{"formula": "gas-phase reaction cyclo[C(CHCHO)CHCHCHCH] → cyclo[C(CHCO)CHCHCHCH] + H", "xc": "rev-vdW-DF2//PBE0-D3(BJ)", "enthalpy of reaction at 298 K [kJ/mol]": 297.2}
{"formula": "β-phase Si₃N₄(0001) at coverages of 6.0 NH₂ nm⁻² and 6.0 NH nm⁻²", "case": "reaction N-H* + N-Sn(NMe2)3* → (N)2Sn(NMe2)2* + HNMe2 (later ligand exchange; following N-H* + Sn(NMe2)4 → N-Sn(NMe2)3* + HNMe2; the grafted Sn is bonded to one NH of the surface), in-plane supercell area of 1.50 nm²", "xc": "transition-state theory on RPBE//r²SCAN+rVV10", "remark": "r2SCAN+rVV10 missed its lab check on barriers; may be largely strain", "decimal log of the per-second rate constant for surmounting the reaction barrier at 100 °C": -4.0, "decimal log of the per-second rate constant for surmounting the reaction barrier at 200 °C": -0.5, "decimal log of the per-second rate constant for surmounting the reaction barrier at 300 °C": 1.8, "decimal log of the per-second rate constant for surmounting the reaction barrier at 400 °C": 3.4}